Computed values

When a Ga atom (bonded to 4 O; 3.92 Å from the defect) at interstitial H (charge +1; as a hydroxyl; nearest metals Ga at 2.4 Å, Ga at 2.5 Å, In at 2.7 Å, Ga at 2.8 Å and In at 3.5 Å) in low-density non-crystalline InGaZnO₄ (mass density 5.53 g/cm³) is calculated with LAK on r2SCAN geometries (remark: such values missed their lab check; a learned potential made the glass), the quadrupole interaction constant C_Q of the ⁷¹Ga nucleus is -21.2 MHz.
When the removal of one surface atom as ZnF2(g) on fluorinated wurtzite-phase ZnO(101̄0) in a rearranged configuration with surface fluorine, at an adsorbed HF loading of 3.0/nm² (1.34 nm² supercell) is calculated with r2SCAN+rVV10 (remark: not checked against measurements; a rebuilt layer, which a real surface needn't reach; an upper bound), the removal energy at the easiest site found, with any ligands taken from the surface is 3.54 eV.
When D024 HfPt₃ [P6₃/mmc] (r2SCAN lattice parameters and atomic positions) is calculated with LAK + Boltzmann transport with a constant relaxation time (remark: the same calculation in r2SCAN missed its lab check on Hall coefficients for a constant mean free path; a component's sign depends on the scattering that is assumed), the ordinary RH at 295 K (H ∥ a, low-field limit, negative if electron-like) is 19.9 ×10⁻¹⁰ m³/C, the low-field ordinary RH (295 K, H ∥ c) is 87.6 ×10⁻¹⁰ m³/C and the orientationally averaged weak-field ordinary Hall coefficient at 295 K is 42.5 ×10⁻¹⁰ m³/C.
When surface decomposition of SiClF₂* to SiClF* + F* on the Si termination of NbSi₂(101̄2) is calculated with r2SCAN+rVV10//rev-vdW-DF2 (remark: not checked against measurements), the reaction energy at infinite separation of the adsorbed species is 0.19 eV.
We ran ωB97M(2)//PBE0-D3(BJ) on the gas-phase reaction MgFCl → MgCl + F (remark: not checked against measurements) and found that its bond dissociation enthalpy (BDE) at 298 K is 561.9 kJ/mol.
We ran r2SCAN on r2SCAN+rVV10 geometries on a surface Cl atom (bonded to Ge; level with the surface's top heavy atom; one of 9 alike) of chlorine-passivated Ge(111) surface with one Cl per outermost Ge atom and found that its Q_Bader of Cl (ground state) is -0.50 e and its final-state Bader charge of Cl, including the core-hole charge is 0.10 e.
We ran CCSD(T)//ωB97X-D3(BJ) on the gas-phase ion-pair formation e⁻ + SiMe2(OH)2 → SiMe(OH)2⁺ + CH3⁻ + e⁻ (remark: not checked against measurements) and found that its thermodynamic threshold energy at 0 K is 10.34 eV.
We ran r2SCAN-D4/SMD//B3LYP-D4 on Si-N bond breaking by H₃PO₄(aq) in SiBN modeled as a Si(OH)₃-NHBH₂ cluster (1 M etchant, +3 explicit H2O, direct reaction, no adduct formed) (remark: this method missed its lab check; the change with temperature is unreliable; ωB97M-V's Si-N barriers are far below those from measured etch rates) and found that its common logarithm of the transition-state theory (TST) rate per bond per second in 1 molar etchant at 80 °C is -3.0 and its common logarithm of the transition-state theory (TST) rate per bond per second in 1 molar etchant at 160 °C is -2.0.
We ran DFT-HSE06 on the C_Si–O_N center in beta-Si₃N₄ [P6₃/m] (charge 0, spin 1/2, on the N site with 3 Si at a mean 1.73 Å, about Cs symmetry, nucleus: Si with 4 N at 1.73 to 1.78 Å, 2.9 Å from the atom with the most spin, mean of 2 alike) (remark: the isotropic part lacks core polarization) and found that its weakest principal silicon-29 hyperfine coupling is -39.9 MHz, its median-magnitude eigenvalue of A(²⁹Si) is -40.9 MHz and its ²⁹Si HF tensor principal value Aii (largest in magnitude) is -49.7 MHz.
We ran r2SCAN+rVV10//rev-vdW-DF2 on decomposition of surface-bound Ru(CH₃NC(CH₃)NCH₂) to adsorbed Ru and adsorbed CH₃NC(CH₃)NCH₂ on ruthenium (101̄5) (remark: the same calculation in rev-vdW-DF2 missed its lab check; the barrier may be too low, as DFT didn't follow the whole path) and found that its intrinsic activation energy of the surface step, from the adsorbed reactant is 0.64 eV.
We ran RPBE//rev-vdW-DF2 on dissociation of adsorbed SiHOC(CH₃)(CHC(CH₃)(O)) into acac* and SiH* on Rh(211) (acac: acetylacetonate) (remark: a bond is so stretched that an adsorbate may be little more than its pieces) and found that its intrinsic activation energy of the surface step, from the adsorbed reactant is 0.07 eV.
When an F atom (bonded to C; one of 8 alike) of gaseous octafluorocyclobutane (C4F8) (isolated-molecule calculation) is calculated with PBEsol ΔSCF on r2SCAN+rVV10 geometries, the F 1s XPS binding energy on the vacuum scale with single-line experimental calibration is 694.68 eV and the F 1s BE shift (reference: F attached to H in HF vapor) is 0.38 eV.
When interstitial H near the interface of Al2O3 on As-terminated In0.5Ga0.5As(001) (9.2 Å into the In0.5Ga0.5As from interface 1, the upper As-terminated (001) face of In0.5Ga0.5As against Al2O3, bonded to 1 As + 1 In at charge +1, bonded to 1 Ga at charge -1) is calculated with DFT-r2SCAN (remark: one site in one model; one charge is only metastable; its depth differs with its charge; the same calculation in HSE06 missed its lab check), the defect transition level (+1/-1) above EV of In₀.₅Ga₀.₅As is 0.54 eV and the defect transition level (0/-1) above EV of In₀.₅Ga₀.₅As is 0.25 eV.
When solid In2(C7H10F6NO2)2(Me)4 (C7H10F6NO2 has SMILES COCCNCC([O-])(C(F)(F)F)C(F)(F)F) (P21/c molecular crystal with 2 formula units in the primitive unit cell) is calculated with rev-vdW-DF2, the calculated density is 1.946 g cm⁻³, the unit cell dimension along the unique axis is 11.953 angstrom and the lowest non-acoustic phonon frequency at the Gamma point is 19 cm⁻¹.
When an O atom (of a hydroxyl; neighbours Zn at 2.00 Å (which has 4 O), In at 2.18 Å (6 O); H at 0.976 Å; 0.98 Å from the defect) at interstitial H (charge +1; as a hydroxyl; nearest metals Zn at 2.4 Å, Zn at 2.4 Å, In at 2.7 Å, In at 3.4 Å and Ga at 3.5 Å) in a-In–Ga–Zn–O with cation ratio In:Ga:Zn = 2:2:1 is calculated with LAK with a full core hole on r2SCAN geometries (remark: such values missed their lab check; a learned potential made the glass), the oxygen K-edge absorption threshold shift ΔE relative to the same atom in the absence of the defect is 1.94 eV and the ΔE_centroid (O K-edge XAS, relative to the same atom without the defect) is 0.65 eV.
When dissociative electron capture by gaseous GaFI to give GaI⁻ and atomic fluorine is calculated with CCSD(T)//ωB97X-D3(BJ) (remark: not checked against measurements), the thermodynamic threshold energy at 0 K is 2.77 eV.